{"formula": "RbLiGeF6", "sg": "P312", "case": "+1.2% shear strain between [0001] and [1-100]", "xc": "r2SCAN", "remark": "without LO-TO splitting", "highest-frequency Γ mode without LO–TO splitting [cm-1]": 612}
{"formula": "MgHgSi2P4", "sg": "I-4", "xc": "r2SCAN", "remark": "without LO-TO splitting", "highest-frequency Γ mode without LO–TO splitting [cm-1]": 479}
{"formula": "CaGa2Se4", "sg": "I422", "xc": "r2SCAN", "remark": "without LO-TO splitting", "highest-frequency Γ mode without LO–TO splitting [cm-1]": 292}
{"formula": "δ-Ni2Al3", "xc": "PBEsol", "remark": "without LO-TO splitting", "highest-frequency Γ mode without LO–TO splitting [cm-1]": 380}